Computed values

Compound, System, Method, Remark, Result
α-Al2O3, "H_i–Hf_Al, μ_tot(q = +2) = 0 μB, μ_tot(q = +1) = 1 μB, q = +1 in a metastable atomic configuration", r²SCAN, one charge is never the lowest (negative U); the pair isn't bound at some charges; from an extrapolated curve; such values missed their lab check, "Franck–Condon energy EFC in final charge state +1, from the ground-state geometry of initial charge state +2 1.09 eV; electron–phonon coupling strength (Huang–Rhys factor) in charge state +1, from the geometry of charge state +2 15"
α-quartz SiO2, "Hf_Si–F_O, μ_tot(q = 0) = 1 μB, μ_tot(q = -1) = 0 μB, q = -1 in a metastable atomic configuration", HSE06, it has rearranged away from the named sites; one charge is never the lowest (negative U); such values missed their lab check, "Franck–Condon energy EFC in final charge state 0, from the ground-state geometry of initial charge state -1 1.82 eV; Franck–Condon energy EFC in final charge state -1, from the ground-state geometry of initial charge state 0 2.06 eV"